Calculated properties

Ga₃AlAs₂Sb₂ in P3m1 | r2SCAN | ΔHf: -0.34 eV atom⁻¹
La₂YAlO₆ in R-3 | r2SCAN | ΔHf: -3.68 eV atom⁻¹
CuCNTe in P6₃mc | PBEsol | ΔHf: 0.42 eV atom⁻¹
Mg2ZnSi in Amm2 | HSE06 (remark: doubtful: it includes the strain energy of another functional's geometry) | ΔHf: -0.04 eV atom⁻¹